Computed values

- Ag2Te2Se in P-1, Cl substituting for Te, 1 in 14: HSE (remark: doubtful: it includes the strain energy of another functional's geometry) substitution energy -0.99 eV
- RhPt2Zn in I4/mmm, (100) surface, 3.8 Å film: HSEsol net magnetic moment 0.28 μB per atom